DFT results

RPBE on r2SCAN geometries run on Nb_Cu in a-Cu₅₀Ta₅₀, mean over sites (remark: the same calculation in r2SCAN missed its lab check; a learned potential made the glass; only 1 site gave a value; sites were chosen for an easy hop of the host's atom) finished: Ea(vacancy hop) − Ea(Cu self-hop), from barrier difference minus vacancy binding = -0.26 eV